## OH-terminated amorphous HfO2 (6.7 OH nm⁻²), Si atom (in a molecule with no bond to the surface; bonded to N and 3 C; one of 2 alike) of intact adsorbed SiMe3(NHSiMe3), at a coverage of 0.84/nm²
HSE06 ΔSCF on r2SCAN+rVV10 geometries results
remark: its lab check passed, but had no case like this; one small patch, and a learned potential made the glass
Si 2p3/2 core-level binding energy (CLBE, from the surface's pre-adsorption vacuum level, aligned to one measured peak): 105.51 eV

## β-Si3N4(0001) surface with 6.0 NH2 and 6.0 NH groups per nm², Si atom (in Cl5H5HfN3Si2; bonded to 3 Cl and Si) of the adsorbed product of the step Hf-N-H* + Si2Cl6 → Hf-N-Si(SiCl3)Cl2* + HCl (earlier: HfCl4 binds at N-H and loses Cl as HCl, then NH3 replaces the grafted group's Cl with NH2, releasing HCl (three times); SiCl3 = trichlorosilyl), at a coverage of 0.67/nm²
PBEsol ΔSCF on r2SCAN+rVV10 geometries results
remark: its lab check passed, but had no case like this; the product may have lower forms
Si 2p3/2 core-level binding energy (CLBE, from the surface's pre-adsorption vacuum level, aligned to one measured peak): 105.81 eV
Si 2p3/2 BE shift from the substrate signal: 1.26 eV

## Si(111) surface with each outermost Si atom capped by one Cl atom, surface Si atom (bonded to 3 Si, and to C of the adsorbate; 2.0 Å below the adsorbate-free surface's top heavy atom) beside reacted CF2 (turned into CClF2 (with Cl from the slab, on Si)), at a coverage of 0.87/nm²
HSE06 ΔSCF on r2SCAN+rVV10 geometries results
remark: other products may be lower
Si 2p3/2 core-level binding energy (CLBE, from the surface's pre-adsorption vacuum level, aligned to one measured peak): 105.55 eV
Si 2p3/2 BE shift from the substrate signal: 0.32 eV

## clean C54-TiSi2(001), surface Si atom (bonded to 2 Si and 4 Ti, and to C of the adsorbate; 0.1 Å above the adsorbate-free surface's top heavy atom; one of 2 alike) beside intact adsorbed C2H2, at a coverage of 0.64/nm²
RPBE ΔSCF on r2SCAN+rVV10 geometries results
remark: its lab check passed, but had no case like this; the thin slab distorts; the surface is metastable, as it has a lower form
Si 2p3/2 binding energy (referenced to the Fermi level, calibrated to one measured line): 99.19 eV
Si 2p3/2 BE shift from the substrate signal: 0.12 eV

## F-terminated amorphous SiO2 (4.1 F nm⁻²), surface Si atom (bonded to 3 O, and to O of the adsorbate; 3.3 Å below the adsorbate-free surface's top heavy atom) beside adsorbed atomic O, at a coverage of 0.69/nm²
r2SCAN ΔSCF on r2SCAN+rVV10 geometries results
remark: its lab check passed, but had no case like this; one small patch, and a learned potential made the glass; the surface is metastable, as it has a lower form; a bond of the surface opens
Si 2p3/2 core-level binding energy (CLBE, from the surface's pre-adsorption vacuum level, aligned to one measured peak): 109.33 eV
Si 2p3/2 BE shift from the substrate signal: -0.18 eV
initial-state Si 2p3/2 chemical shift referenced to the substrate signal: -0.15 eV
final-state (screening) contribution to the Si 2p3/2 binding energy shift from the substrate line: -0.03 eV

## Cl:Si0.5Ge0.5(100)-(2×1) with both atoms of every dimer singly Cl-terminated, surface Si atom (bonded to 2 Ge, and to 2 O of the adsorbate; 1.2 Å below the adsorbate-free surface's top heavy atom) beside intact adsorbed RuO4, at a coverage of 0.82/nm²
HSE06 ΔSCF on r2SCAN+rVV10 geometries results
remark: its lab check passed, but had no case like this; one random arrangement of the alloy; at best metastable, as a reacted form is lower; a bond of the surface opens
Si 2p3/2 core-level binding energy (CLBE, from the surface's pre-adsorption vacuum level, aligned to one measured peak): 106.69 eV
Si 2p3/2 BE shift from the substrate signal: 1.26 eV